Calculated properties

When Ti2Cu7 (space group Fmmm) (constrained to the Ti2Co7 lattice) is calculated with r²SCAN, the average DOS within approximately ±0.2 eV of the Fermi level is 0.587 states/eV per atom, the Voigt–Reuss–Hill shear modulus is 55.87 GPa, the isotropic Young's modulus in the Voigt–Reuss–Hill (VRH) scheme is 153.5 GPa, the Hill-averaged Poisson ratio is 0.374, the longitudinal sound velocity vl (polycrystalline) is 5.773 km/s and the aggregate shear-wave velocity VS is 2.591 km/s.

We ran PBEsol on Ag2TlFeS4 (space group I-4) and found that its average DOS within approximately ±0.2 eV of the Fermi level is 0.489 states/eV per atom, its spin polarization near the Fermi level is 11.25 % and its largest local magnetic moment (spin contribution) is 2.977 Bohr magnetons.

When CaRuPb2O6 (space group R-3) is calculated with LDA, the average DOS within approximately ±0.2 eV of the Fermi level is 0.513 states/eV per atom, the spin polarization near the Fermi level is 14.04 % and the largest local magnetic moment (spin contribution) is 0.590 Bohr magnetons.

When Ta2IrAl5 (space group C2/m) (+1.2% uniaxial strain parallel to [010]) is calculated with r²SCAN+SOC, the average DOS within approximately ±0.2 eV of the Fermi level is 0.487 states/eV per atom.